Calculated properties

[r2SCAN+rVV10] amorphous organosilicate dielectric (SiCOH) averaging 0.67 methyl groups per silicon atom (simulated as Si27C18O45H54), one HCl molecule, most favorable site in one cell, center to nearest glass atom 2.67 Å before insertion, shortest contact after insertion 1.80 Å for H–O, no thermal motion (remark: the glass is a bond-switching model): highest harmonic frequency from the guest-only partial Hessian = 2540 cm⁻¹, harmonic vibrational frequency of the guest's 2nd highest mode with the glass atoms frozen = 600 cm⁻¹, 3rd highest harmonic vibrational wavenumber of the guest in the rigid glass = 440 cm⁻¹, 4th highest guest harmonic frequency in the frozen-host approximation = 130 cm⁻¹, 5th highest guest harmonic frequency in the frozen-host approximation = 90 cm⁻¹, 6th highest guest harmonic frequency in the frozen-host approximation = 50 cm⁻¹
[optB88-vdW//r2SCAN+rVV10] OH- and NH-terminated β-Si3N4(0001) (6.0 OH/nm², 6.0 NH/nm²), reaction O-H* + Mo(C6H6)2 → O-Mo(C6H6)(C6H6·H)*, surface cell area 1.50 nm² (remark: r2SCAN+rVV10 missed its lab check on barriers; a lower path may exist; the slab has a lower form): ΔE‡ (from the adsorbed state) = 1.41 eV
[transition-state theory on PBEsol with r2SCAN+rVV10's prefactor] a single F adatom on Cu(110) (remark: the same calculation in r2SCAN+rVV10 missed its lab check on barriers): surface-diffusion hop rate per path, lowest-barrier direction, 25 °C = 2.2e+06 s⁻¹, surface-diffusion hop rate per path, lowest-barrier direction, 100 °C = 4.3e+07 s⁻¹, surface-diffusion hop rate per path, lowest-barrier direction, 250 °C = 1.3e+09 s⁻¹, surface-diffusion hop rate per path, lowest-barrier direction, 400 °C = 8.7e+09 s⁻¹
[HISS] rutile titanium dioxide (#136), Ag substitutional on Ti, overall spin moment 0 μB when the defect charge is -1, 1 μB when it is -2, metastable arrangement when it is -2 (remark: the spin is unsure; a lower electronic state was found; depends on the cell's size; such values missed their lab check): emission linewidth at 0 K for electron capture by the -1 charge state = 0.60 eV
[scalar-relativistic CCSD(T)] isolated neutral Rb–Ru atom pair, ΔE = E_pair − ΣE_atom, lowest electronic state identified (remark: not checked against measurements): potential energy of interaction with the atoms 1 Å apart = 191.4 eV, potential energy of interaction with the atoms 1.1 Å apart = 120.5 eV, potential energy of interaction with the atoms 1.2 Å apart = 76.57 eV, potential energy of interaction with the atoms 1.3 Å apart = 49.16 eV, potential energy of interaction with the atoms 1.4 Å apart = 31.66 eV, potential energy of interaction with the atoms 1.5 Å apart = 19.97 eV
[BEEF-vdW on rescaled rev-vdW-DF2 geometries] Ti in place of one Ni atom in the top plane of the ferromagnetic Ni(111) surface (remark: the same calculation in rev-vdW-DF2 missed its lab check on pure metals): ΔE for host + Ti(s) → host with Ti replacing one Ni + Ni(s, ferromagnetic) = -1.26 eV, energy change on moving the impurity to this site from an equivalent site 4.0 Å below the surface = 0.18 eV
[PBEsol] (Mg, Ti)-codoped w-AlN with Mg on 8.33% and Ti on 8.33% of cation sites, (0001) film, biaxial strain ε = 0%, one Al40Mg4Ti4N48 quasirandom cell, lowest-lying unconstrained +P to −P path found, 48 f.u. (remark: not checked against measurements): polarisation switching barrier = 77.2 meV per formula unit
[r2SCAN on r2SCAN+rVV10 geometries] Ir(111)-(2×2) with 0.25 ML of O in fcc sites, Cl atom (bonded to Al; one of 2 alike) of intact adsorbed AlCl3, adsorbed at an areal density of 0.98/nm²: initial-state Bader charge of Cl (no core hole) = -0.79 e, atoms-in-molecules (AIM) charge on Cl with the core vacancy present and its charge counted = 0.01 e, adsorbate Bader electron gain in the core-hole state (overstates charge transfer) = 0.27
[transition-state theory on rev-vdW-DF2//r2SCAN+rVV10] bare Ru(0001), reaction HfCp(NMe2)3 → C11H22HfN3* + H* (by C-H scission; HfCp(NMe2)3 = (cyclopentadienyl)tris(dimethylamido)hafnium) at a full inhibitor layer of butanoic acid (bound by nPrCOOH → C4H7O2* + ½ H2; 6.3 per nm²), less one molecule per cell,, 1.57 nm² cell, gas at 10 Pa (remark: not checked against measurements; from a constrained structure, not a true saddle; with estimated vibrations): Arrhenius activation energy of the reaction from the adsorbed state at 250 °C = 5.26 eV, log10 of the forward rate constant from the adsorbed state (s⁻¹) at 250 °C = -42.3, log10 γ (γ = reaction probability per collision) at 250 °C = -57.6
[PBEsol (partly with r2SCAN force constants) + T-matrix and Boltzmann transport] zinc-blende InAs (F-43m), Hf on In's site, charge +1, no free-carrier scattering, 1e20 defects/cm³ (remark: the same calculation in r2SCAN missed its lab check on dopants that give free carriers; the defect's scattering is probably a little low; the host's gap nearly or wholly closes in this functional): lattice thermal conductivity κL at 300 K including only the force-constant perturbation of the defect = 13.2 W m⁻¹ K⁻¹
[r2SCAN+rVV10] bare RuAl(110), surface Ru atom (bonded to 6 Al and 4 Ru, and to 2 C of the adsorbate; 0.2 Å above the adsorbate-free surface's top heavy atom) beside reacted MgCp2 (split into C5H5Mg (on Al and Ru) and C5H5 (on Ru)), coverage 1.00 per nm² (remark: other products may be lower): shortest Ru–Al bond = 2.58 angstrom, distance from Ru to its farthest bonded Al neighbor = 2.73 angstrom, min. Ru-Ru bond distance = 2.95 angstrom, longest Ru-Ru bond distance = 3.10 angstrom, minimum Ru–C bond distance to the adsorbed species = 2.19 angstrom, max. Ru-C bond length (substrate-adsorbate) = 2.21 angstrom
[r2SCAN+rVV10+SOC] an adatom of In on free-standing monolayer h-BN (remark: the conduction band edge is a weakly bound state; such values missed their lab check): charge-state transition level (+1/0) under the CBM = 3.33 eV
[PBE0-D3(BJ)//ωB97X-D3(BJ)] gas-phase dissociative electron attachment e⁻ + Ga(iPr)3 → Ga(iPr)2⁻ + iPr (remark: not checked against measurements): 0 K thermochemical threshold energy = 1.59 eV
[rev-vdW-DF2] tungsten replacing one host atom in the outermost plane of the molybdenum (111) surface: W height above the topmost atoms of the clean surface = -0.02 angstrom, off-center displacement of W = 0.02 angstrom, shortest W–Mo distance = 2.46 angstrom, net Bader charge of W = -0.20 e, maximum displacement of the host atoms = 0.02 angstrom
[r2SCAN on r2SCAN+rVV10 geometries] AlN(10-10), with one OH on each top Al and one H on each top N, intact adsorbed HfCl4, coverage 1.08 per nm² (remark: the surface is metastable, as it has a lower form): ΔE_vac relative to the adsorbate-free surface = 1.58 eV
[CCSD(T)//ωB97X-D3(BJ)] the gas-phase dissociative ionization e⁻ + SH(NEt2) → SH + NEt2⁺ (rearranged) + 2 e⁻ (remark: not checked against measurements): 0 K thermochemical threshold energy = 7.62 eV
[ωB97M-V//PBE0-D3(BJ)] gas-phase reaction Hf(NEt2)4 → HfH(NEt2)3 + EtN=CHMe (remark: not checked against measurements): ΔH_298K for the reaction = 162.2 kJ/mol, Gibbs free energy change of the reaction at 298 K and 1 bar = 104 kJ/mol, Gibbs free energy change of the reaction at 500 K and 1 bar = 62 kJ/mol, Gibbs free energy change of the reaction at 700 K and 1 bar = 19 kJ/mol
[optB88-vdW//rev-vdW-DF2] dissociation of adsorbed SiH2I into adsorbed SiHI and an adsorbed H atom on Ni-terminated δ-Ni2Si(100) (axes b < a < c) (remark: not checked against measurements; a pose with a barely broken bond is lower): reaction energy relative to isolated adsorbed species, without coadsorbate interactions = 0.22 eV
[PBEsol] otherwise H-covered Si(001)-2×1, band of the wag of SiH2 bonded to two Si (mixed with the twist of SiH2 bonded to two Si; one mode per cell) at the reacting site after the step Si2H6(g) → Si2H5* + H* (at the two atoms of one dimer (bare Si and bare Si)), 2.4 nm² cell (remark: the product may have lower forms): ω_harm = 653 cm⁻¹
[scalar-relativistic r2SCAN] an isolated pair of neutral Br and Bi atoms, lowest electronic state found: energy separation of the two lowest-lying electronic configurations found at an internuclear distance of 0.35 Å = 0.62 eV, energy separation of the two lowest-lying electronic configurations found at an internuclear distance of 0.4 Å = 0.16 eV, energy separation of the two lowest-lying electronic configurations found at an internuclear distance of 0.45 Å = 0.56 eV, energy separation of the two lowest-lying electronic configurations found at an internuclear distance of 0.5 Å = 0.49 eV, energy separation of the two lowest-lying electronic configurations found at an internuclear distance of 0.6 Å = 0.45 eV, energy separation of the two lowest-lying electronic configurations found at an internuclear distance of 0.7 Å = 0.98 eV
[r2SCAN] amorphous 4:2:3 indium-gallium-zinc oxide, O atom (bonded to 3 In; 2.53 Å from the defect) at interstitial H (charge +1; as a hydroxyl; nearest metals In at 2.6 Å, In at 2.6 Å, In at 2.7 Å, Ga at 2.8 Å and In at 3.0 Å) (remark: not checked against measurements; a learned potential made the glass; without the cell's charged background, about 0.2 eV higher per unit of positive charge; with the core hole its sign may differ): initial-state O 1s core-level binding energy shift relative to the O average in the defect-free film = -0.16 eV, defect-induced initial-state shift in the O 1s binding energy of the same atom = 0.12 eV
[detailed balance with unit sticking on optB88-vdW//rev-vdW-DF2] N2H4 adsorbed on the W(110) surface (remark: the same calculation in rev-vdW-DF2 missed its lab check on binding energies): log10 of the rate constant for desorption in s⁻¹ at 200 °C = -1.1, log10 of the rate constant for desorption in s⁻¹ at 300 °C = 2.0, log10 of the rate constant for desorption in s⁻¹ at 400 °C = 4.2
[r2SCAN+rVV10] α-AlF3(01-12) at its fivefold site, reaction AlH* + 2 F* → Al vacancy + AlHF2(g) at a top Al atom (originally bonded to 5 F), 1.92 nm² cell (remark: not checked against measurements; a state may be metastable): ΔE_des of the etch product = 4.93 eV
[DD-r2SCAN] ZnO (zinc oxide), O vacancy, μ_tot(q = +2) = 0 μB, μ_tot(q = +1) = 1 μB (remark: one charge is never the lowest (negative U); such values missed their lab check): ΔE_rel at q = +2, initial geometry q = +1 = 1.25 eV, electron–phonon coupling strength (Huang–Rhys factor) in charge state +2, from the geometry of charge state +1 = 74, effective mode energy in charge state +2, one-dimensional +2/+1 configuration coordinate = 15 meV, effective mode energy in charge state +1, one-dimensional +2/+1 configuration coordinate = 16 meV, emission FWHM at 0 K for hole capture in charge state +1 = 0.42 eV